Simulation summary

| Formula | System | Method | Remark | Energy change on adsorption of the intact molecule (negative if bound) [eV] |
|---|---|---|---|---|
| methylated a-SiO2 (SiOCH model) with 2.8 Si-CH3 and 1.4 OH per nm² | bis(dimethylamino)dimethylsilane adsorbed, 1.45 nm² periodic slab model | rev-vdW-DF2//r2SCAN+rVV10 | not checked against measurements; one patch of a glass that a learned potential made; the slab may have a lower form | -0.86 |
| amorphous Si3N4 film surface with NH2 and NH site densities of 4.3 and 4.3 nm⁻², respectively | MoCl5 adsorbed, 1.16 nm² periodic slab model | rev-vdW-DF2//r2SCAN+rVV10 | not checked against measurements; includes a surface proton's move; one patch of a glass that a learned potential made; the slab has a lower form | -2.27 |